compound & space group & system & method & remark & calculated bandgap [eV] & measured \\
\hline
ytterbium bismuth oxide Yb4Bi2O & I4/mmm & - & HSE06 hybrid DFT & 4f levels left out & 1.09 & - \\
V-Mo-Ni compound VMoNi8 & P4/m & +1.6% [100] uniaxial strain, lateral dimensions fixed & AM05 & - & 0.00 & - \\
CH4N2S & P21/c & under 2 GPa pressure & HSE06+D3 & - & 5.40 & - \\
cesium manganese iron oxide CsMnFeO6 & P-31m & constrained to the CsMnOsO6 lattice & DFT (PBEsol) & - & 0.00 & - \\
AgBaPS4 & I-4 & - & DFT (PBEsol) & doubtful: it relaxed to a cell whose proportions differ from the given one's by over 8% & 2.21 & - \\
S2Se4TaTi2 & Cm & under biaxial strain of -0.5% in the (001) plane & HSE06+D3(BJ) & - & 0.00 & - \\
BaYSi4 & P6/mmm & - & rSCAN & - & 0.00 & - \\
TiCo6Al5 & Cmmm & - & HSEsol & - & 0.00 & - \\
Hg2Cd3Se5 & R3m & - & SCAN+rVV10 & - & 0.00 & - \\
Mg-Cu-Ga compound Mg4CuGa & I422 & - & HSE06 hybrid DFT & - & 0.00 & - \\
TiSn3O8 & Immm & +2% biaxial strain in the (001) plane, other dimensions held & r2SCAN meta-GGA & - & 2.19 & - \\
PtN2 & Pa-3 & +1.5% uniaxial strain along [001] & LAK & - & 1.78 & - \\
Zn2BiI & P4/mmm & - & HSE06 hybrid DFT & - & 0.00 & - \\
AgMn2SbTe4 & I-42m & on the lattice of AgCu2SbTe4 & HSE06 hybrid DFT & doubtful & 0.30 & - \\
tin indium telluride SnIn4Te7 & P-3m1 & constrained to the SnSb4Te7 lattice & rev-vdW-DF2 & - & 0.00 & - \\
Rb3K2LiAs2 & R-3m & on the lattice of Rb3K2LiSb2 & DFT (PBEsol) & - & 0.18 & - \\
Cd4HgSeTe4 & I4mm & constrained to the Pb4HgSeTe4 lattice & HSE06 hybrid DFT & - & 0.00 & - \\
Ca2CoWO6 & P21/c & spins alternating (001) planes & DFT (PBEsol) & - & 0.00 & - \\
Al2As7B3Ga2 & R3m & under 15 GPa pressure & BEEF-vdW & - & 0.21 & - \\
Sb2Se3 & R-3c & - & DFT (PBEsol) & - & 0.00 & Sb2Se3 (phase not stated): band gap 1.2 eV (direct, approximate) \\
I3OW & C2/m & constrained to the WOBr3 lattice & rev-vdW-DF2 & - & 0.00 & - \\
Cu5PtNi2 & I4/mmm & - & DFT (PBEsol) & - & 0.00 & - \\
Mn-Au-Li compound MnAuLi & I4mm & constrained to the MnAuAg lattice & rSCAN & - & 0.00 & - \\
Au-Ag compound Au8Ag & I4/mmm & - & r2SCAN meta-GGA & - & 0.00 & - \\